First-principles data

Pb2MgZn7Sn2O8 [P1], (001) surface; r2SCAN (remark: on the ZnO side of (001), O next to Zn, H to O); r2SCAN energy of H₂O fragments coadsorbed on neighboring sites: -0.55 eV
Ta2OsHg [P4/nmm], (001) surface; r2SCAN (remark: on (001), next to Hg); r2SCAN energy of H₂O fragments coadsorbed on neighboring sites: 0.73 eV
TlSbO₂ (0 1 0) surface [C2/c]; r2SCAN (remark: on (010), nearest to O and Sb); r2SCAN energy of H₂O fragments coadsorbed on neighboring sites: -0.06 eV
Rh₂Y₂NaO₇ (1 0 0) surface [Cmc2₁]; r2SCAN (remark: on (100), O next to Y, H to O); r2SCAN energy of H₂O fragments coadsorbed on neighboring sites: -0.65 eV
Ti2TaAu2B4 [P-3m1], (0001) surface; r2SCAN (remark: on (0001), O next to Au, H to Au and Ti); r2SCAN energy of H₂O fragments coadsorbed on neighboring sites: 0.82 eV
Zn₂Ag₁₃ (0 1 0) surface [P1̄]; r2SCAN (remark: on (010), O next to Ag and Zn, H to Ag); r2SCAN energy of H₂O fragments coadsorbed on neighboring sites: -0.10 eV
Pt₅CoCaSb (1 1 2) surface [P4/mmm]; r2SCAN (remark: on (112), O next to Ca and Pt, H to Pt); r2SCAN energy of H₂O fragments coadsorbed on neighboring sites: -1.06 eV
Co10Ge3Si7 [P21], (100) surface; r2SCAN (remark: on (100), O next to Co and Ge, H to Co); r2SCAN energy of H₂O fragments coadsorbed on neighboring sites: 0.08 eV
AgTi₂N (0001) surface [P3̄m1]; r2SCAN (remark: on (0001), O next to Ag, H to Ag and Ti); r2SCAN energy of H₂O fragments coadsorbed on neighboring sites: 0.49 eV
AuPt₅Ni₂₆Ge₂₉Si₂B (0 1 1) surface [Pm]; r2SCAN (remark: on the Ge7B side of (011), O next to B, H to Ni and Pt); r2SCAN energy of H₂O fragments coadsorbed on neighboring sites: -1.52 eV
Pt₇Ni (1 1 1) surface [Fm3̄m]; r2SCAN (remark: on the NiPt3 side of (111), O next to Ni and Pt, H to Pt); r2SCAN energy of H₂O fragments coadsorbed on neighboring sites: -0.19 eV
Zr₁₁Hg₅N₇ (0001) surface [R3m]; r2SCAN (remark: on the second side of (0001), next to Hg); r2SCAN energy of H₂O fragments coadsorbed on neighboring sites: 0.44 eV
Y₃CaSb₄S₁₂ (1 0 0) surface [Pm]; r2SCAN (remark: on the first side of (100), O next to Y, H to S); r2SCAN energy of H₂O fragments coadsorbed on neighboring sites: -0.32 eV